Calculations on Bi6GaO12 (R-3) with r2SCAN yield a μ_0M_s of 0.073 T and a spin polarisation P(EF) of 3 %.

With r2SCAN+U, we obtain for Mn9TiO20 (C2/m) a μ_0M_s of 0.95 T.

Calculations on Ba₂Cu₃O₄F₂ (I4/mmm) with r2SCAN+U yield a μ_0M_s of 0.073 T.

With r2SCAN, we obtain for Ba₄InGe₃ (Pmm2) a μ_0M_s of 0.020 T and a spin polarisation P(EF) of -44 %.

Calculations on K₂CrNp₂S₆ (C2/m) with r2SCAN+rVV10 yield a μ_0M_s of 0.40 T.

With r2SCAN, we obtain for La₁₂Co₆Au (Im3̄) a μ_0M_s of 0.017 T and a spin polarisation P(EF) of -3 %.

Calculations on Ni₃Pt₄In (Pmma) with r2SCAN yield a μ_0M_s of 0.36 T and a spin polarisation P(EF) of -51 %.

Calculations on K₃CeAc₂S₆ (C2/m) with r2SCAN+rVV10 yield a μ_0M_s of 0.033 T.